When the reaction F* + H* → HF (ligand's removal by adsorbed hydrogen; following HF → F* + H*) on clean rhodium (111) surface (periodic surface cell, 0.99 nm²) is calculated with r2SCAN+rVV10 (remark: r2SCAN+rVV10's magnetism here may be an artefact), the ΔZPE‡ is -0.07 eV and the change in the reaction energy on including ZPE, with the products fully separated is 0.05 eV.

When the reaction NH2* + H* → NH3(g) (recombinative desorption) at two neighbouring top atoms (Sc-NH2 and Ga-H) on H-terminated GaN(0001) apart from the reaction site (3/4 ML H, 1.05 nm² supercell) is calculated with r2SCAN+rVV10 (remark: the surface rearranged as it relaxed), the ΔZPE‡ is -0.10 eV and the change in the reaction energy on including ZPE, with the products fully separated is -0.01 eV.

We ran r2SCAN+rVV10 on the etch step (*N)2(*NH)SiH + HF(g) → (*N)2(*NH)SiF + H2(g) (HF replacing H) on β-Si3N4(0001) with 6.0 NH2 and 6.0 NH per nm² (1.50 nm² cell) and found that its ΔE_ZPE, adsorbed reactant to TS is -0.08 eV, its ZPE correction to the transition-state energy relative to the separated reactants is 0.00 eV, its ZPE(adsorbed reactant state) − ZPE(separated reactants) is 0.07 eV and its zero-point contribution to ΔE_rxn from separated reactants to separated products is -0.14 eV.

When the reaction Si2H6(g) → SiH3* + SiH3* (dissociative adsorption) at the two atoms of one dimer (bare As and bare As) on bare c(4×4)β-reconstructed GaAs(001) surface (central dimer of the block, 1.28 nm² surface cell) is calculated with r2SCAN+rVV10, the change in activation energy on including ZPE, with the adsorbed state as the initial state is -0.02 eV, the zero-point energy correction to the transition-state energy relative to the separated reactants is 0.01 eV and the change in the pre-reaction adsorption energy on including ZPE is 0.03 eV.

We ran r2SCAN+rVV10 on the etch step HF(g) → F (on 1 Ga) + H (on 1 O) (HF splitting its H-F bond, starting over Ga and O) on amorphous InGaZnO4 surface with an OH density of 6.9 nm⁻² (1.16 nm^2 surface supercell) (remark: one patch of a glass that a learned potential made; the surface is metastable, as it has a lower form) and found that its ZPE(TS) − ZPE(adsorbed state) is -0.06 eV, its zero-point energy correction to the transition-state energy, relative to the separated reactants is 0.02 eV, its ZPE contribution to the adsorption energy of the unreacted adsorbed state is 0.07 eV and its zero-point contribution to the reaction energy, referenced to the separated reactants and taken to the product is 0.11 eV.

When the etch step *PtCl + *Cl → PtCl2(g) (the Pt is an adatom, and takes Cl from the terrace) on Pt(111) with 3.7 Cl/nm² on the terrace (1.07 nm^2 surface supercell) is calculated with r2SCAN+rVV10 (remark: its electronic state is in doubt; the saddle may be that of another motion), the zero-point energy correction to the barrier height is -0.01 eV.

We ran r2SCAN+rVV10 on the ligand transfer F* + SiCl2(CH3)2 → Cl* + SiFCl(CH3)2, which hands Cl to a top La atom (originally bonded to 9 F) on LaF3(0001) (1.33 nm^2 surface supercell) (remark: other bonds change too) and found that its ZPE(TS) − ZPE(adsorbed state) is 0.00 eV, its zero-point energy correction to the transition-state energy, relative to the separated reactants is 0.02 eV and its zero-point vibrational energy correction to the overall reaction energy, separated reactants to separated products is 0.01 eV.

When the etch step (*O)SiF3 + COF2(g) → *OCOF + SiF4(g) (COF2 breaking the last Si-O back bond; once the site has reacted with 2 HF) on α-cristobalite SiO2(101) at a single-silanol coverage of 4.9 groups/nm² (supercell cross-section 1.63 nm²) is calculated with r2SCAN+rVV10, the ΔE_ZPE, adsorbed reactant to TS is 0.01 eV, the ZPE correction to the transition-state energy relative to the separated reactants is 0.03 eV, the ZPE(adsorbed reactant state) − ZPE(separated reactants) is 0.02 eV and the zero-point contribution to ΔE_rxn from separated reactants to separated products is 0.01 eV.

We ran r2SCAN+rVV10 on the reaction H* + H* → H2(g) (recombinative desorption) at neighbouring atoms of two dimers in one row (Ge-H and Ge-H) on otherwise clean pseudomorphic Si0.5Ge0.5(001)-2×1 on Si (−2.0% in-plane strain) (periodic surface cell, 2.36 nm²) (remark: one random arrangement of the alloy) and found that its ΔZPE‡ is -0.11 eV.

When the ligand transfer F* + Hhfac → hfac* + HF, which hands hfac to a top Hf atom (originally bonded to 5 F and 1 O) on amorphous HfO2 with 6.7 F per nm² (1.19 nm² cell) is calculated with r2SCAN+rVV10 (remark: one patch of a glass that a learned potential made; the surface is metastable, as it has a lower form), the ZPE(TS) − ZPE(adsorbed state) is -0.05 eV, the zero-point energy correction to the transition-state energy, relative to the separated reactants is -0.05 eV, the ZPE contribution to the adsorption energy of the unreacted adsorbed state is 0.01 eV and the zero-point vibrational energy correction to the overall reaction energy, separated reactants to separated products is -0.10 eV.

When the etch step (*Si)2(*SiCl)SiCl + HF(g) → (*Si)2SiClF + *SiHCl (HF breaking the Si-Si dimer bond) on Si(100)-2×1 with the dangling bond of every dimer atom saturated by one Cl (supercell cross-section 1.18 nm²) is calculated with r2SCAN+rVV10, the ΔE_ZPE, adsorbed reactant to TS is -0.08 eV, the ZPE correction to the transition-state energy relative to the separated reactants is -0.05 eV, the ZPE(adsorbed reactant state) − ZPE(separated reactants) is 0.03 eV and the vibrational zero-point correction to the product energy with respect to the infinitely separated reactants is 0.04 eV.

When the reaction SiMe3(NMe2) → SiMe3* + NMe2* (dissociative adsorption) on unpassivated GaN(10-10) surface (periodic surface cell, 0.99 nm²) is calculated with r2SCAN+rVV10, the change in activation energy on including ZPE, with the adsorbed state as the initial state is -0.02 eV, the zero-point energy correction to the transition-state energy relative to the separated reactants is -0.03 eV, the change in the pre-reaction adsorption energy on including ZPE is 0.00 eV and the ΔE_ZPE of the product state, referenced to the separated reactants is -0.01 eV.

When the reaction H* + H* → H2(g) (recombinative desorption) at two neighbouring top atoms (Ge-H and Ge-H) on H-passivated Ge(111) (periodic surface cell, 1.25 nm²) is calculated with r2SCAN+rVV10, the ΔZPE‡ is -0.07 eV and the change in the reaction energy on including ZPE, with the products fully separated is -0.14 eV.

We ran r2SCAN+rVV10 on the etch step HF(g) → F (on 1 Ti) + H (on 1 O) (HF splitting its H-F bond, starting over Ti and O) on bare anatase TiO2(101) (1.16 nm^2 surface supercell) and found that its ZPE(TS) − ZPE(adsorbed state) is -0.11 eV, its zero-point energy correction to the transition-state energy, relative to the separated reactants is -0.03 eV, its ZPE contribution to the adsorption energy of the unreacted adsorbed state is 0.07 eV and its zero-point contribution to the reaction energy, referenced to the separated reactants and taken to the product is 0.08 eV.

We ran r2SCAN+rVV10 on the reaction SiH3* + H* → SiH2* + H2(g) (elimination from an adsorbed fragment; the group's H leaves with the other site's H, and its Si atom bonds to that site) at an atom of a step's edge and the lower terrace's nearest (C-SiH3 and Si-H) on otherwise H-covered 4H-SiC(0001) with bilayer steps (2.62 nm² cell) and found that its zero-point contribution to the forward activation energy, from the start of the path is -0.10 eV and its change in the reaction energy on including ZPE, with the products fully separated is -0.19 eV.

When the reaction O-H* + O-AlEt2* → (O)2AlEt* + C2H6 (later ligand exchange; following O-H* + AlEt3 → O-AlEt2* + C2H6; the grafted Al is bonded to one O and one OH of the surface) on hydroxylated α-Al2O3(0001) with 15.3 bridging OH/nm² (periodic surface cell, 1.37 nm²) is calculated with r2SCAN+rVV10, the ΔZPE‡ is -0.12 eV and the change in the reaction energy on including ZPE, with the products fully separated is -0.03 eV.

We ran r2SCAN+rVV10 on the reaction AsH3(g) → AsH2* + H* (dissociative adsorption; AsH2 goes to the Si atom and H to the P atom) at the two atoms of one dimer (bare Si and bare P) on 2×1-reconstructed clean Si(001) (periodic surface cell, 2.36 nm²) (remark: the adsorbed state is at another site) and found that its change in activation energy on including ZPE, with the adsorbed state as the initial state is -0.09 eV and its change in the pre-reaction adsorption energy on including ZPE is 0.07 eV.

We ran r2SCAN+rVV10 on the etch step *ReCl3 + *Cl → ReCl4(g) (the Re is an adatom, and takes Cl from the terrace) on Re(0001) with 5.7 Cl/nm² on the terrace (1.05 nm^2 surface supercell) and found that its zero-point energy correction to the barrier height is -0.01 eV.

We ran r2SCAN+rVV10 on the reaction N-H* + N-AlCl2* → (N)2AlCl* + HCl (later ligand exchange; following N-H* + AlCl3 → N-AlCl2* + HCl; the grafted Al is bonded to one N and two NH2 of the surface) on AlN (10-10) surface, NH2:Al = 1:1 and H:N = 1:1 in the top layer, NH2 on Al and H on N (periodic surface cell, 0.93 nm²) (remark: other bonds change too; the saddle may be that of another motion) and found that its ΔZPE‡ is -0.03 eV.

When the etch step *IrCl3 + *Cl → IrCl4(g) (the Ir is an adatom, and takes Cl from the terrace) on Ir(111) with 5.9 Cl/nm² on the terrace (1.02 nm^2 surface supercell) is calculated with r2SCAN+rVV10, the zero-point energy correction to the barrier height is -0.01 eV.

When the etch step *ZrF5 + *O + HF(g) + H2O(g) → *ZrF5-F + *O-H + H2O(g) (HF splitting its H-F bond over ZrF5 and O, with H2O as the proton's relay) on fluorinated monoclinic ZrO2(-111) surface at a F coverage of 18.0 nm⁻² (1.33 nm^2 surface supercell) is calculated with r2SCAN+rVV10 (remark: other bonds change too; the saddle covers only a later part of the step; the saddle may be that of another motion; the surface is metastable, as it has a lower form), the ΔZPE‡ (relative to the start of the reaction path) is -0.05 eV and the zero-point energy correction to the transition-state energy, relative to the separated reactants is 0.19 eV.

We ran r2SCAN+rVV10 on the reaction H* + H* → H2(g) (recombinative desorption) at the two atoms of one dimer (Si-H and Si-H) on H/Si(001)-(2×1) with one As atom at the nearest like surface site not directly bonded to the active site (no H bonded to As, surface unit cell of 2.36 nm²) and found that its ΔZPE‡ is -0.09 eV and its change in the reaction energy on including ZPE, with the products fully separated is -0.16 eV.

We ran r2SCAN+rVV10 on the reaction Cl* + H* → HCl(g) (recombinative desorption) at neighbouring atoms of two dimers in one row (Si-Cl and Si-H) on otherwise H-capped Si(001)-(2×1) slab in which one Ga replaces the other atom of the first atom's dimer (no H bonded to Ga, surface unit cell of 2.36 nm²) and found that its ΔZPE‡ is -0.09 eV and its change in the reaction energy on including ZPE, with the products fully separated is -0.08 eV.

When the reaction Ru(EtCp)2 → Ru(EtCp)* + EtCp* (dissociative adsorption) on Ru(0001)-(2×2)-O surface (0.25 ML, hcp sites) (periodic surface cell, 1.01 nm²) is calculated with r2SCAN+rVV10, the change in activation energy on including ZPE, with the adsorbed state as the initial state is -0.06 eV, the zero-point energy correction to the transition-state energy relative to the separated reactants is -0.10 eV, the change in the pre-reaction adsorption energy on including ZPE is -0.04 eV and the ΔE_ZPE of the product state, referenced to the separated reactants is -0.08 eV.